When the (001) surface of SiGe in C2/c (8.3 Å film, hydrogen-capped) is calculated with DFT (PBEsol), the E_surf with the bulk solid and H2 molecules as reference states is 0.531 J/m^2.
We ran MACE-MPA-0 (machine-learned potential) on a (001)-oriented surface of Si (hydrogen-terminated film, 4.1 Å thick) and found that its E_surf with the bulk solid and H2 molecules as reference states is 0.442 J/m^2.
When a (0001)-oriented surface of 4H-Ge in P6_3/mmc (hydrogen-terminated film, 20.0 Å thick) is calculated with optB88-vdW (remark: doubtful: it includes the strain energy of another functional's geometry), the E_surf with the bulk solid and H2 molecules as reference states is 0.412 J/m^2.
When the (10-10) surface of 4H-SiC in P63mc (5.3 Å film, hydrogen-capped) is calculated with SevenNet-0 (machine-learned potential), the E_surf with the bulk solid and H2 molecules as reference states is -0.088 J/m^2.